First-principles data

Within HSE06 ΔSCF on r2SCAN+rVV10 geometries, a surface Ga atom (bonded to 3 N, and to Cl of the adsorbate; level with the adsorbate-free surface's top heavy atom) beside intact adsorbed AlMe2Cl on bare (10-10) face of GaN (surface coverage 1.01 nm⁻²) (remark: its lab check passed, but had no case like this; its calibration, in a metal, may not carry over; at best metastable, as a reacted form is lower) is found to have a Ga 2p3/2 binding energy (referenced to the vacuum level of the adsorbate-free surface, calibrated to one measured line) of 1122.41 eV. A surface Ga atom (bonded to 4 O, and to C of the adsorbate; 0.3 Å above the adsorbate-free surface's top heavy atom) beside reacted hexafluorobutadiene (split into F (on Ga) and C4F5 (on Ga and O)) on adsorbate-free β-Ga2O3(010) (surface coverage 0.73 nm⁻²) was studied in HSE06 ΔSCF on r2SCAN+rVV10 geometries (remark: its lab check passed, but had no case like this; the surface is metastable, as it has a lower form; its calibration, in a metal, may not carry over; other products may be lower), where its Ga 2p3/2 binding energy (referenced to the vacuum level of the adsorbate-free surface, calibrated to one measured line) equals 1123.63 eV. Within PBEsol ΔSCF on r2SCAN+rVV10 geometries, a Ga atom (bonded to 3 C, and to 3 W of the surface) of intact adsorbed GaMe3 on bare W(110) (coverage 0.88 per nm²) (remark: its lab check passed, but had no case like this; its calibration, in a metal, may not carry over; at best metastable, as a reacted form is lower) is found to have a Ga 2p3/2 core-level binding energy (CLBE, Fermi-level reference, aligned to one measured peak) of 1116.11 eV.